Computed values

| formula | space group | functional | result |
|---|---|---|---|
| RhPd2Ga3 | P4/mmm | r2SCAN | Ga 4p PDOS per atom integrated over occupied states 2.1; occupied Ga 4p band center relative to the Fermi level -4.56 eV |
| YMoB3 | P21/m | r2SCAN | bare Drude plasma energy 3.41 eV; minimum principal-axis bare plasma energy ħω_p,min 3.01 eV; energy of the lowest plasmon mode 19.55 eV; solar absorptance at zero transmittance 47 %; visible light transmittance of a 10 nm film 27 %; bandwidth of hyperbolic dispersion 0.00 eV |